Q: What does LDA give for InGaAlN$_3$ (Cm) (remark: doubtful)?
A: The directionally averaged hole effective mass (harmonic mean) is 0.450 mₑ.

Q: What does WC give for K2MgCdAs2 (P-4m2) (remark: doubtful)?
A: The directionally averaged hole effective mass (harmonic mean) is 0.496 mₑ.

Q: What does TASK give for Ca$_3$GeS$_4$ (Pmm2)?
A: The directionally averaged hole effective mass (harmonic mean) is 0.474 mₑ.

Q: What does TASK give for Al2Ga2Sb3P (Cmm2)?
A: The directionally averaged hole effective mass (harmonic mean) is 0.188 mₑ.

Q: What does r2SCAN+D3(BJ)-ATM give for Na2Cs2OIBr (I4mm) (remark: doubtful)?
A: The directionally averaged hole effective mass (harmonic mean) is 2.127 mₑ.

Q: What does r²SCAN give for Ga$_3$AlNP$_3$ (Pmm2)?
A: The directionally averaged hole effective mass (harmonic mean) is 0.294 mₑ.

Q: What does LDA give for Hg$_2$SnSiP$_4$ (I-4)?
A: The directionally averaged hole effective mass (harmonic mean) is 0.153 mₑ.

Task: estimate the r2SCAN+D3(BJ) result for Ga2Br4ICl (Cm) (remark: doubtful).
Answer: directionally averaged hole effective mass (harmonic mean) 1.390 mₑ

Task: estimate the r²SCAN result for CsTlK$_2$I$_4$ (P2/m) (remark: doubtful).
Answer: directionally averaged hole effective mass (harmonic mean) 2.224 mₑ

Q: What does PBEsol give for Sc$_2$InYN$_4$ (C2/m)?
A: The directionally averaged hole effective mass (harmonic mean) is 0.542 mₑ, the G$_{Hill}$ is 122.4 GPa, the E$_{VRH}$ is 302.2 GPa, the Poisson's ratio (Voigt–Reuss–Hill average) is 0.235 and the longitudinal sound velocity v$_l$ (polycrystalline) is 7.743 km/s.

Task: estimate the PBEsol result for Tl$_2$ZrBr$_5$I (I4mm).
Answer: directionally averaged hole effective mass (harmonic mean) 0.924 mₑ

Q: What does r²SCAN give for Sr$_2$Na$_2$AsPO$_8$ (Amm2)?
A: The directionally averaged hole effective mass (harmonic mean) is 3.166 mₑ.

Task: estimate the rev-vdW-DF2 result for Ba$_4$NaCuO$_6$ (C2/m) (remark: doubtful).
Answer: directionally averaged hole effective mass (harmonic mean) 1.224 mₑ

Task: estimate the r²SCAN result for Pb$_2$Ge$_3$SeTe$_4$ (Imm2).
Answer: directionally averaged hole effective mass (harmonic mean) 0.262 mₑ

Q: What does rVV10 give for Hf$_3$TeSe$_2$H$_3$I$_3$ (Cm)?
A: The directionally averaged hole effective mass (harmonic mean) is 0.765 mₑ, the G$_{Hill}$ is 21.66 GPa, the E$_{VRH}$ is 54.92 GPa, the maximum zone-centre vibrational frequency of the computational cell is 1017 cm⁻¹, the excess enthalpy over a mechanical mixture of R3m HfTeHI and R3m HfSeHI is 1.810 meV/atom and the Poisson's ratio (Voigt–Reuss–Hill average) is 0.268.

Task: estimate the LDA result for MgLaCuP$_2$ (P3m1).
Answer: directionally averaged hole effective mass (harmonic mean) 0.380 mₑ, G$_{Hill}$ 46.73 GPa, E$_{VRH}$ 119.2 GPa, c$_{11}$ 159.6 GPa and c$_{12}$ 49.58 GPa